Simulation summary

MnTaO4(111) slab (P-1)
functional: DFT-r2SCAN
surface energy: 0.75 J/m^2

Sr24Hf5SbO36(01-11) slab (P-3)
functional: DFT-r2SCAN
surface energy: 0.89 J/m^2

Sc5Te4 (I4/m), (310) surface
functional: DFT-r2SCAN
surface energy: 0.48 J/m^2

LaCu3Si2 (C2/m), (001) surface
functional: DFT-r2SCAN
surface energy: 1.27 J/m^2